Relaxed structures from a DFT study of Sn on Si's site next to interstitial C in Si (Fd-3m)

They can include metastable forms, forms that only their symmetry keeps from distorting, and reference structures, such as a clean host or a free molecule. Many lattices were held, and may come from another functional. Learned potentials proposed many of the starting structures, and made any amorphous part.

A supercell with the defect (1 C, 215 Si and 1 Sn atoms, charge -1, net moment 1 μB), relaxed in r2SCAN:
217
Lattice="16.3327 0 0 0 0 16.3327 0 -16.3327 0" pbc="T T T"
Si 11.841 -15.918 0.29
Si 14.226 -1.971 0.448
Si 8.854 -12.941 0.626
Si 0.658 -15.672 0.677
Si 6.131 -15.654 0.684
Si 14.281 -12.952 0.683
Si 3.398 -12.932 0.684
Si 0.68 -10.211 0.682
Si 6.126 -10.21 0.688
Si 11.571 -10.217 0.685
Si 3.381 -7.465 0.685
Si 8.849 -7.482 0.681
Si 14.29 -7.478 0.68
Si 6.126 -4.762 0.681
Si 0.613 -4.695 0.682
Si 11.589 -4.739 0.672
Si 3.394 -2.041 0.683
Si 8.869 -2.025 0.675
C 13.008 -0.763 0.953
Sn 10.436 -14.525 2.012
Si 4.765 -14.293 2.041
Si 2.034 -11.575 2.049
Si 7.507 -11.589 2.025
Si 12.963 -11.55 2.048
Si 4.754 -8.836 2.037
Si 10.211 -8.847 2.039
Si 15.664 -8.831 2.037
Si 2.002 -6.082 2.026
Si 7.491 -6.118 2.045
Si 12.928 -6.112 2.038
Si 4.747 -3.415 2.041
Si 10.239 -3.369 2.048
Si 15.534 -3.284 1.992
Si 2.03 -0.678 2.043
Si 7.464 -0.712 2.048
Si 15.623 -14.324 2.055
Si 12.691 -0.443 2.659
Si 3.397 -15.652 3.402
Si 0.663 -12.946 3.4
Si 6.135 -12.937 3.397
Si 3.4 -10.205 3.4
Si 8.854 -10.218 3.396
Si 14.314 -10.189 3.401
Si 0.678 -7.464 3.396
Si 6.123 -7.483 3.4
Si 11.57 -7.48 3.399
Si 3.38 -4.761 3.401
Si 8.861 -4.745 3.395
Si 14.272 -4.724 3.389
Si 6.103 -2.064 3.403
Si 0.64 -2.024 3.391
Si 8.78 -15.773 3.504
Si 11.689 -12.872 3.501
Si 14.359 -15.547 3.633
Si 11.456 -2.106 3.632
Si 15.64 -6.096 4.745
Si 2.015 -3.388 4.747
Si 2.038 -14.291 4.767
Si 7.476 -14.301 4.778
Si 4.771 -11.568 4.754
Si 10.218 -11.562 4.774
Si 15.654 -11.566 4.771
Si 7.488 -8.852 4.754
Si 2.04 -8.834 4.754
Si 12.932 -8.842 4.758
Si 4.753 -6.123 4.756
Si 10.209 -6.12 4.762
Si 7.481 -3.406 4.77
Si 12.929 -3.444 4.842
Si 4.76 -0.681 4.761
Si 15.695 -0.682 4.847
Si 12.971 -14.21 4.925
Si 10.119 -0.722 4.928
Si 6.111 -15.654 6.136
Si 3.404 -12.926 6.117
Si 8.851 -12.935 6.125
Si 0.685 -10.2 6.116
Si 6.126 -10.208 6.121
Si 11.57 -10.196 6.131
Si 3.401 -7.485 6.122
Si 8.844 -7.485 6.117
Si 14.29 -7.472 6.113
Si 0.675 -4.758 6.12
Si 6.116 -4.769 6.12
Si 3.389 -2.04 6.115
Si 0.714 -15.646 6.174
Si 11.557 -15.645 6.17
Si 14.327 -12.868 6.23
Si 11.559 -4.796 6.172
Si 8.777 -2.081 6.23
Si 14.291 -2.045 6.163
Si 4.758 -14.287 7.486
Si 10.197 -14.283 7.513
Si 15.679 -14.282 7.525
Si 2.047 -11.561 7.477
Si 7.487 -11.569 7.481
Si 12.927 -11.526 7.528
Si 4.764 -8.847 7.483
Si 10.206 -8.841 7.482
Si 15.653 -8.836 7.471
Si 2.04 -6.121 7.479
Si 7.478 -6.13 7.48
Si 12.931 -6.145 7.508
Si 4.754 -3.402 7.474
Si 10.194 -3.43 7.527
Si 15.658 -3.409 7.502
Si 2.064 -0.68 7.51
Si 7.441 -0.679 7.532
Si 12.925 -0.68 7.511
Si 6.123 -12.928 8.843
Si 3.404 -10.207 8.846
Si 8.845 -10.205 8.842
Si 0.682 -7.486 8.839
Si 6.122 -7.489 8.848
Si 3.404 -4.766 8.84
Si 3.418 -15.652 8.854
Si 8.831 -15.651 8.864
Si 14.296 -15.65 8.858
Si 0.703 -12.917 8.861
Si 11.565 -12.917 8.861
Si 14.297 -10.178 8.857
Si 11.567 -7.502 8.852
Si 8.831 -4.788 8.866
Si 14.294 -4.775 8.854
Si 11.562 -2.05 8.861
Si 0.69 -2.046 8.853
Si 6.093 -2.049 8.863
Si 2.065 -14.283 10.201
Si 7.473 -14.285 10.215
Si 12.931 -14.284 10.208
Si 4.765 -11.568 10.207
Si 10.202 -11.557 10.212
Si 15.661 -11.551 10.2
Si 2.042 -8.845 10.206
Si 7.485 -8.849 10.208
Si 12.932 -8.842 10.21
Si 4.762 -6.125 10.207
Si 10.201 -6.149 10.204
Si 15.658 -6.135 10.209
Si 2.053 -3.407 10.207
Si 7.468 -3.411 10.207
Si 12.934 -3.411 10.209
Si 4.76 -0.679 10.213
Si 10.201 -0.682 10.212
Si 15.662 -0.682 10.206
Si 0.708 -15.649 11.542
Si 11.569 -4.794 11.543
Si 6.108 -15.651 11.567
Si 11.57 -15.652 11.564
Si 3.407 -12.928 11.574
Si 8.838 -12.922 11.565
Si 14.3 -12.915 11.55
Si 0.684 -10.204 11.576
Si 6.125 -10.21 11.571
Si 11.568 -10.192 11.563
Si 3.402 -7.487 11.569
Si 8.843 -7.491 11.575
Si 14.296 -7.504 11.563
Si 0.69 -4.773 11.56
Si 6.118 -4.769 11.579
Si 8.831 -2.051 11.555
Si 3.419 -2.046 11.563
Si 14.298 -2.046 11.562
Si 4.756 -14.289 12.935
Si 10.204 -14.284 12.909
Si 15.687 -14.277 12.877
Si 2.046 -11.567 12.935
Si 7.484 -11.567 12.936
Si 12.936 -11.547 12.903
Si 4.764 -8.848 12.93
Si 10.207 -8.841 12.933
Si 15.655 -8.849 12.94
Si 12.931 -6.155 12.9
Si 2.043 -6.128 12.933
Si 7.483 -6.129 12.937
Si 4.764 -3.405 12.941
Si 10.198 -3.438 12.878
Si 15.665 -3.412 12.909
Si 2.073 -0.677 12.898
Si 7.464 -0.684 12.907
Si 12.937 -0.681 12.914
Si 8.815 -15.647 14.238
Si 14.348 -15.637 14.22
Si 11.566 -12.899 14.239
Si 14.3 -4.811 14.23
Si 11.557 -2.097 14.214
Si 0.73 -2.05 14.228
Si 3.398 -15.653 14.298
Si 0.682 -12.933 14.289
Si 6.116 -12.932 14.29
Si 3.406 -10.207 14.296
Si 8.849 -10.202 14.289
Si 14.29 -10.214 14.298
Si 0.683 -7.485 14.3
Si 6.122 -7.491 14.297
Si 11.57 -7.483 14.297
Si 3.4 -4.767 14.3
Si 8.849 -4.765 14.288
Si 6.128 -2.042 14.298
Si 12.986 -14.236 15.523
Si 10.162 -0.729 15.517
Si 7.478 -14.294 15.631
Si 10.213 -11.563 15.632
Si 15.649 -6.116 15.646
Si 12.937 -3.464 15.55
Si 2.035 -3.397 15.646
Si 15.721 -0.684 15.552
Si 2.028 -14.296 15.664
Si 4.764 -11.569 15.657
Si 15.65 -11.582 15.661
Si 2.043 -8.847 15.656
Si 7.486 -8.848 15.656
Si 12.93 -8.849 15.657
Si 4.764 -6.126 15.655
Si 10.213 -6.111 15.661
Si 7.499 -3.399 15.659
Si 4.764 -0.68 15.658

A supercell with the defect (1 C, 63 Si and 1 Sn atoms, charge -1, net moment 1 μB), relaxed in r2SCAN:
65
Lattice="10.8884 0 0 0 0 10.8885 0 -10.8885 0" pbc="T T T"
Si 0.954 -10.47 0.301
Si 3.337 -1.968 0.461
Si 8.823 -7.47 0.646
Si 6.118 -10.224 0.686
Si 3.402 -7.497 0.687
Si 0.701 -4.749 0.685
Si 6.074 -4.708 0.689
Si 8.865 -2.026 0.678
C 2.112 -0.768 0.944
Sn 10.413 -9.071 1.996
Si 4.745 -8.874 2.048
Si 2.073 -6.099 2.041
Si 7.466 -6.099 2.022
Si 10.237 -3.371 2.047
Si 4.658 -3.295 1.983
Si 7.463 -0.707 2.046
Si 1.785 -0.429 2.643
Si 6.118 -7.49 3.385
Si 8.854 -4.756 3.379
Si 3.411 -4.72 3.382
Si 6.082 -2.051 3.383
Si 8.777 -10.324 3.498
Si 0.801 -7.441 3.475
Si 3.476 -10.119 3.609
Si 0.569 -2.103 3.618
Si 4.765 -6.106 4.739
Si 10.216 -6.127 4.74
Si 7.468 -3.405 4.736
Si 7.48 -8.844 4.756
Si 2.054 -3.439 4.818
Si 4.811 -0.691 4.823
Si 2.082 -8.787 4.89
Si 10.127 -0.719 4.908
Si 6.151 -10.201 6.138
Si 8.851 -7.487 6.111
Si 0.669 -4.797 6.127
Si 6.13 -4.77 6.113
Si 0.672 -10.205 6.161
Si 3.435 -7.437 6.174
Si 8.777 -2.082 6.181
Si 3.411 -2.048 6.152
Si 4.801 -8.827 7.465
Si 10.198 -8.834 7.495
Si 2.041 -6.119 7.484
Si 7.492 -6.128 7.482
Si 4.782 -3.417 7.489
Si 10.186 -3.446 7.46
Si 2.047 -0.679 7.497
Si 7.474 -0.674 7.492
Si 3.457 -10.189 8.801
Si 8.816 -10.205 8.827
Si 0.667 -7.457 8.833
Si 3.411 -4.806 8.823
Si 0.666 -2.107 8.785
Si 6.162 -2.059 8.829
Si 6.133 -7.492 8.854
Si 8.851 -4.777 8.857
Si 2.099 -8.785 10.106
Si 2.051 -3.46 10.129
Si 4.833 -0.678 10.133
Si 10.173 -0.73 10.084
Si 7.474 -8.847 10.21
Si 4.772 -6.13 10.214
Si 10.211 -6.111 10.219
Si 7.502 -3.404 10.215

A supercell with the defect (1 C, 63 Si and 1 Sn atoms, charge -1, net moment 1 μB), relaxed in HSE06:
65
Lattice="10.8884 0 0 0 0 10.8885 0 -10.8885 0" pbc="T T T"
Si 0.954 -10.472 0.296
Si 3.33 -1.964 0.465
Si 8.825 -7.473 0.647
Si 6.118 -10.224 0.685
Si 3.402 -7.497 0.687
Si 0.7 -4.75 0.685
Si 6.073 -4.708 0.689
Si 8.865 -2.026 0.677
C 2.104 -0.769 0.953
Sn 10.417 -9.074 1.995
Si 4.746 -8.873 2.049
Si 2.073 -6.099 2.042
Si 7.467 -6.099 2.022
Si 10.239 -3.369 2.047
Si 4.655 -3.294 1.981
Si 7.464 -0.707 2.046
Si 1.784 -0.425 2.649
Si 6.119 -7.49 3.384
Si 8.855 -4.755 3.378
Si 3.411 -4.721 3.383
Si 6.082 -2.052 3.382
Si 8.78 -10.324 3.496
Si 0.8 -7.444 3.473
Si 3.48 -10.117 3.612
Si 0.569 -2.103 3.62
Si 4.766 -6.106 4.738
Si 10.217 -6.127 4.738
Si 7.469 -3.406 4.734
Si 7.482 -8.844 4.754
Si 2.054 -3.439 4.819
Si 4.814 -0.692 4.824
Si 2.083 -8.786 4.889
Si 10.127 -0.719 4.908
Si 6.153 -10.201 6.139
Si 8.851 -7.486 6.11
Si 0.669 -4.798 6.127
Si 6.13 -4.77 6.113
Si 0.673 -10.206 6.159
Si 3.435 -7.436 6.175
Si 8.776 -2.083 6.182
Si 3.411 -2.048 6.152
Si 4.802 -8.827 7.465
Si 10.199 -8.834 7.493
Si 2.04 -6.118 7.484
Si 7.493 -6.128 7.481
Si 4.782 -3.417 7.49
Si 10.187 -3.446 7.458
Si 2.047 -0.678 7.499
Si 7.473 -0.675 7.493
Si 3.457 -10.19 8.802
Si 8.815 -10.204 8.825
Si 0.667 -7.456 8.833
Si 3.411 -4.807 8.823
Si 0.665 -2.107 8.786
Si 6.16 -2.058 8.83
Si 6.132 -7.491 8.853
Si 8.85 -4.777 8.857
Si 2.098 -8.785 10.105
Si 2.051 -3.458 10.129
Si 4.829 -0.679 10.136
Si 10.171 -0.73 10.081
Si 7.474 -8.846 10.208
Si 4.771 -6.13 10.214
Si 10.211 -6.111 10.218
Si 7.501 -3.403 10.214

A supercell with the defect (1 C, 63 Si and 1 Sn atoms, charge -1, net moment 1 μB), relaxed in PBEsol:
65
Lattice="10.8884 0 0 0 0 10.8885 0 -10.8885 0" pbc="T T T"
Si 0.965 -10.479 0.258
Si 3.353 -1.978 0.468
Si 6.122 -10.224 0.687
Si 3.407 -7.49 0.694
Si 8.845 -7.493 0.663
Si 0.701 -4.75 0.69
Si 6.081 -4.712 0.688
Si 8.859 -2.025 0.681
C 2.116 -0.774 0.94
Sn 10.449 -9.109 2.014
Si 4.749 -8.874 2.044
Si 2.073 -6.096 2.045
Si 7.473 -6.106 2.02
Si 10.234 -3.371 2.043
Si 4.666 -3.304 1.983
Si 7.46 -0.706 2.049
Si 1.734 -0.384 2.632
Si 6.115 -7.488 3.382
Si 8.852 -4.754 3.375
Si 3.412 -4.717 3.385
Si 6.083 -2.056 3.385
Si 8.771 -10.324 3.504
Si 0.808 -7.445 3.479
Si 3.472 -10.113 3.601
Si 0.552 -2.097 3.615
Si 4.765 -6.104 4.738
Si 10.212 -6.127 4.731
Si 7.469 -3.408 4.735
Si 7.477 -8.835 4.752
Si 2.058 -3.425 4.81
Si 4.803 -0.697 4.816
Si 2.086 -8.785 4.9
Si 10.114 -0.719 4.921
Si 6.143 -10.196 6.125
Si 8.849 -7.483 6.11
Si 0.666 -4.792 6.113
Si 6.129 -4.77 6.115
Si 0.671 -10.206 6.16
Si 3.441 -7.433 6.182
Si 8.768 -2.092 6.193
Si 3.405 -2.043 6.159
Si 4.807 -8.828 7.47
Si 10.199 -8.832 7.491
Si 2.038 -6.11 7.477
Si 7.492 -6.127 7.484
Si 10.188 -3.454 7.463
Si 4.781 -3.416 7.489
Si 2.041 -0.673 7.506
Si 7.461 -0.67 7.484
Si 3.456 -10.188 8.807
Si 8.809 -10.204 8.816
Si 0.662 -7.45 8.828
Si 3.412 -4.807 8.823
Si 0.67 -2.114 8.79
Si 6.162 -2.062 8.829
Si 6.141 -7.495 8.859
Si 8.853 -4.783 8.864
Si 2.106 -8.764 10.103
Si 2.054 -3.463 10.137
Si 4.838 -0.675 10.136
Si 10.159 -0.737 10.074
Si 7.483 -8.851 10.215
Si 4.777 -6.13 10.213
Si 10.212 -6.116 10.229
Si 7.504 -3.404 10.212

A supercell with the defect (1 C, 63 Si and 1 Sn atoms, charge -1, net moment 1 μB), relaxed in RPBE:
65
Lattice="10.8884 0 0 0 0 10.8885 0 -10.8885 0" pbc="T T T"
Si 0.965 -10.48 0.268
Si 3.355 -1.981 0.468
Si 6.121 -10.223 0.686
Si 3.405 -7.492 0.691
Si 8.833 -7.482 0.656
Si 0.7 -4.75 0.688
Si 6.08 -4.712 0.689
Si 8.861 -2.025 0.68
C 2.119 -0.776 0.946
Sn 10.437 -9.098 2.007
Si 4.747 -8.874 2.045
Si 2.073 -6.095 2.044
Si 7.47 -6.104 2.02
Si 10.236 -3.371 2.045
Si 4.667 -3.304 1.983
Si 7.46 -0.707 2.048
Si 1.739 -0.384 2.639
Si 6.116 -7.489 3.381
Si 8.852 -4.754 3.376
Si 3.413 -4.718 3.384
Si 6.083 -2.055 3.384
Si 8.769 -10.327 3.507
Si 0.806 -7.439 3.48
Si 3.475 -10.113 3.604
Si 0.559 -2.099 3.616
Si 4.766 -6.106 4.738
Si 10.212 -6.125 4.735
Si 7.468 -3.408 4.735
Si 7.476 -8.837 4.753
Si 2.057 -3.43 4.812
Si 4.806 -0.695 4.818
Si 2.084 -8.785 4.896
Si 10.119 -0.721 4.918
Si 6.145 -10.198 6.129
Si 8.85 -7.484 6.109
Si 0.667 -4.792 6.118
Si 6.13 -4.771 6.113
Si 0.672 -10.206 6.159
Si 3.439 -7.434 6.179
Si 8.771 -2.09 6.189
Si 3.408 -2.045 6.156
Si 4.804 -8.828 7.467
Si 10.199 -8.833 7.492
Si 2.039 -6.112 7.48
Si 7.492 -6.128 7.483
Si 10.187 -3.452 7.463
Si 4.782 -3.417 7.488
Si 2.043 -0.676 7.503
Si 7.465 -0.671 7.486
Si 3.457 -10.189 8.805
Si 8.812 -10.203 8.819
Si 0.662 -7.451 8.829
Si 3.413 -4.807 8.823
Si 0.668 -2.112 8.79
Si 6.163 -2.061 8.828
Si 6.138 -7.494 8.857
Si 8.851 -4.781 8.862
Si 2.103 -8.77 10.103
Si 2.053 -3.463 10.136
Si 4.837 -0.677 10.135
Si 10.161 -0.735 10.077
Si 7.479 -8.849 10.213
Si 4.776 -6.13 10.214
Si 10.211 -6.114 10.226
Si 7.503 -3.405 10.214
